Simulation summary

r2SCAN+D3(BJ) gives Nb2W2O11 [R-3m, rhombohedral] an average volume per atom of 15.5 Å3/atom.